First-principles data

Formula; Space group; System; Method; Remark; Result
cotunnite-type PbBr2; Pnma, orthorhombic; hole carriers; HSE06 + spin-orbit coupling; -; "thermoelectric power at 300 K and a carrier density of 1e+18 cm⁻³ 767 μV/K; thermoelectric power at 300 K and a carrier density of 1e+19 cm⁻³ 568 μV/K; thermoelectric power at 300 K and a carrier density of 1e+20 cm⁻³ 370 μV/K; thermoelectric power at 300 K and a carrier density of 1e+21 cm⁻³ 171 μV/K"
rhombohedral ordered HgTe0.8S0.2; R3m, rhombohedral; hole carriers; r2SCAN + spin-orbit coupling; The undoped crystal's own electrons and holes change the coefficient by 10 μV/K or more up to 10¹⁹ per cm³ at 300 K, up to 10²⁰ at 600 K and up to 10²⁰ at 900 K, and the second set's often at heavier doping and lower temperature too. Those values, of which some even have their sign reversed, hang on the gap, and on giving electrons and holes the same relaxation time. r2SCAN usually makes a gap too narrow. HSE06 gives these bands no gap; "thermoelectric power at 300 K and a carrier density of 1e+18 cm⁻³ 28 μV/K; thermoelectric power at 300 K and a carrier density of 1e+19 cm⁻³ 101 μV/K; thermoelectric power at 300 K and a carrier density of 1e+20 cm⁻³ 78 μV/K; thermoelectric power at 300 K and a carrier density of 1e+21 cm⁻³ 25 μV/K"
Ba2LaZn2TaO8; P4/mmm; holes; r2SCAN + spin-orbit coupling; The undoped crystal's own electrons and holes change the coefficient by 10 μV/K or more up to 10¹⁸ per cm³ at 300 K, up to 10¹⁹ at 600 K and up to 10²⁰ at 900 K, and the second set's often at heavier doping and lower temperature too. Those values, of which some even have their sign reversed, hang on the gap, and on giving electrons and holes the same relaxation time. r2SCAN usually makes a gap too narrow. HSE06 gives these bands a gap of 1.27 eV; "thermoelectric power at 300 K and a carrier density of 1e+18 cm⁻³ 397 μV/K; thermoelectric power at 300 K and a carrier density of 1e+19 cm⁻³ 332 μV/K; thermoelectric power at 300 K and a carrier density of 1e+20 cm⁻³ 151 μV/K; thermoelectric power at 300 K and a carrier density of 1e+21 cm⁻³ 30 μV/K"
rhombohedral ordered Sr0.5Ca0.5Te; R-3m, rhombohedral; electrons as charge carriers; HSE06 + spin-orbit coupling; -; "thermoelectric power at 300 K and a carrier density of 1e+18 cm⁻³ -478 μV/K; thermoelectric power at 300 K and a carrier density of 1e+19 cm⁻³ -283 μV/K; thermoelectric power at 300 K and a carrier density of 1e+20 cm⁻³ -112 μV/K; thermoelectric power at 300 K and a carrier density of 1e+21 cm⁻³ -27 μV/K"
orthorhombic Sr2ScGaS5; Cmc2_1, orthorhombic; electrons as charge carriers; HSE06 + spin-orbit coupling; -; "thermoelectric power at 300 K and a carrier density of 1e+18 cm⁻³ -454 μV/K; thermoelectric power at 300 K and a carrier density of 1e+19 cm⁻³ -261 μV/K; thermoelectric power at 300 K and a carrier density of 1e+20 cm⁻³ -110 μV/K; thermoelectric power at 300 K and a carrier density of 1e+21 cm⁻³ -27 μV/K"
rhombohedral ordered W0.5Mo0.5O3; R3m, rhombohedral; electrons as charge carriers; HSE06 + spin-orbit coupling; -; "thermoelectric power at 300 K and a carrier density of 1e+18 cm⁻³ -607 μV/K; thermoelectric power at 300 K and a carrier density of 1e+19 cm⁻³ -409 μV/K; thermoelectric power at 300 K and a carrier density of 1e+20 cm⁻³ -211 μV/K; thermoelectric power at 300 K and a carrier density of 1e+21 cm⁻³ -71 μV/K"
monoclinic Ba6Te5Se; C2/m, monoclinic; hole carriers; HSE06 + spin-orbit coupling; -; "thermoelectric power at 300 K and a carrier density of 1e+18 cm⁻³ 484 μV/K; thermoelectric power at 300 K and a carrier density of 1e+19 cm⁻³ 289 μV/K; thermoelectric power at 300 K and a carrier density of 1e+20 cm⁻³ 119 μV/K; thermoelectric power at 300 K and a carrier density of 1e+21 cm⁻³ 41 μV/K"
AlSiTe; R-3m; holes; r2SCAN + spin-orbit coupling; The undoped crystal's own electrons and holes change the coefficient by 10 μV/K or more up to 10¹⁸ per cm³ at 900 K, and the second set's often at heavier doping and lower temperature too. Those values hang on the gap, and on giving electrons and holes the same relaxation time. r2SCAN usually makes a gap too narrow. HSE06 gives these bands a gap of 1.44 eV; "thermoelectric power at 300 K and a carrier density of 1e+18 cm⁻³ 407 μV/K; thermoelectric power at 300 K and a carrier density of 1e+19 cm⁻³ 216 μV/K; thermoelectric power at 300 K and a carrier density of 1e+20 cm⁻³ 72 μV/K"